hexagonal CoMn3MoN5 (space group P6_3mc, no. 186) | r2SCAN | rigidity modulus 108 GPa | E-modulus 284 GPa
tetragonal U4Zr5C9 (space group I4/mmm, no. 139) | PBEsol | rigidity modulus 106 GPa | E-modulus 274 GPa
tetragonal ThGeO4 (thorium germanate) (space group I4_1/a, no. 88) | r2SCAN | rigidity modulus 71 GPa | E-modulus 189 GPa
Sr3Mg4Sn4 (space group Immm) | r2SCAN | rigidity modulus 33 GPa | E-modulus 78 GPa
trigonal LuZrBi2 (space group P-3m1, no. 164) | r2SCAN+rVV10 | rigidity modulus 41 GPa | E-modulus 105 GPa
cadmium chromium selenide spinel | r2SCAN | rigidity modulus 28 GPa | E-modulus 75 GPa
cubic La7Tl (space group Fm-3m, no. 225) | r2SCAN | rigidity modulus 13 GPa | E-modulus 33 GPa
tetragonal HfV15O40 (space group I4, no. 79) | r2SCAN+U | rigidity modulus 32 GPa | E-modulus 72 GPa
orthorhombic Lu2Hf3Si4 (space group Pnma, no. 62) | r2SCAN | rigidity modulus 77 GPa | E-modulus 193 GPa
trigonal Ca4Fe14O25 (space group P321, no. 150) | r2SCAN+U | rigidity modulus 68 GPa | E-modulus 178 GPa
Na2Zr9C6O6 (space group C2/m) | r2SCAN | rigidity modulus 86 GPa | E-modulus 210 GPa
Mg7HfSn7GeF48 (space group P1) | r2SCAN | rigidity modulus 27 GPa | E-modulus 55 GPa